Pb4O2(SO4)(OH)2 (P-1): calculated and measured properties

Density. Calculations give 7.23 g/cm³ with r2SCAN+rVV10. Measurements give 6.9 g/cm³ (powder, given as specific gravity) and 7.065 g/cm³ (kennygayite, triclinic, calculated from X-ray cell).